Simulation summary

Hf₃S₄Te₂ [P3m1]; HSE06+D3(BJ); DOS within ~0.2 eV of EF 0.146 states/eV per atom; modulus of rigidity (Hill average) 29.35 GPa; Hill-averaged Young's modulus 70.98 GPa; C11 121.9 GPa; C12 20.44 GPa; C13 12.88 GPa